InN (space group P6_3mc) doped with 8.9×10²⁰ cm⁻³ of C replacing 2.78% of the In atoms, neutral dopants repeated periodically, r2SCAN lattice constants of the undoped host, site symmetry m (Cs), SOC neglected by LAK on r2SCAN geometries (remark: not checked against measurements) -> number of free electrons per dopant 1
Cl-substituted 2H-WS2 (P63/mmc, 2.08% of S replaced, N_Cl = 7.7×10²⁰ cm⁻³), bulk layered material, dopants in the neutral charge state, periodically repeated, pristine-host r2SCAN+rVV10 cell, 3m point symmetry at the dopant site, without SOC by r2SCAN on r2SCAN+rVV10 geometries (remark: not checked against measurements; another form is close in energy, and other methods may prefer it; one dopant per cell can't show mixed charge states) -> number of free electrons per dopant 1
ZnO (space group P6_3mc) doped with 5.9×10²⁰ cm⁻³ of La replacing 1.39% of the Zn atoms, neutral dopants in a periodic supercell, undoped r2SCAN lattice parameters, without SOC by DFT-r2SCAN (remark: not checked against measurements) -> number of free electrons per dopant 1
GaN (P63mc) with Cl on 1.39% of the N sites (6.1×10²⁰ cm⁻³), periodic array of neutral dopants, at the undoped r2SCAN lattice, no spin-orbit coupling by DFT-r2SCAN (remark: not checked against measurements) -> number of free electrons per dopant 2
AlSb (F-43m) with Se on 6.25% of the Sb sites (1.1×10²¹ cm⁻³), periodic array of neutral dopants, at the undoped r2SCAN+rVV10 lattice, no spin-orbit coupling by DFT-r2SCAN (remark: not checked against measurements; one dopant per cell can't show mixed charge states) -> number of free electrons per dopant 1
AlP:Sn (F-43m, N_Sn = 3.8×10²⁰ cm⁻³, 1.56% of Al sites), neutral dopants in a periodic supercell, undoped r2SCAN lattice parameters, without SOC by TASK on r2SCAN geometries (remark: not checked against measurements) -> number of free electrons per dopant 1